| crystal | symmetry | functional | remark | mean electron effective mass [electron masses] |
|---|---|---|---|---|
| VRhGe | F-43m, no. 216 | mTASK | - | 0.43 |
| CsPb2F5 | I4/mmm, no. 139 | WC | - | 0.42 |
| KRhS2 | P-3m1, no. 164 | PBEsol | - | 0.43 |
| CaMgSbI | R-3m | rVV10 | - | 0.37 |
| CsRb2YI6 | R3, no. 146 | r²SCAN | doubtful | 3.29 |
| FrLiHgS2 | I-4m2 | r²SCAN | - | 0.21 |
| HgCd5S3Se3 | P3m1, no. 156 | BEEF-vdW | - | 0.05 |
| Rb2Li2OBr2 | I4/mmm, no. 139 | r²SCAN | - | 0.40 |
| MgGa2Te4 | I-4, no. 82 | rev-vdW-DF2 | - | 0.39 |
| BaSrOsH6 | F-43m, no. 216 | r2SCAN+D3(BJ)-ATM | - | 0.92 |
| YTaO4 | I41/amd | r²SCAN | - | 0.63 |
| Zn4HgTe5 | R3m, no. 160 | r²SCAN | - | 0.08 |
| Li2HgSiSe4 | I-42m, no. 121 | r2SCAN+D3(BJ)-ATM | - | 0.19 |
| MgGa2GeN4 | Pmm2, no. 25 | r2SCAN+D3(BJ) | - | 0.20 |
| LiCd2InSe2S2 | Fmm2, no. 42 | PBEsol | - | 0.16 |
| NaLuTe2 | R-3m, no. 166 | LMBJ | - | 0.48 |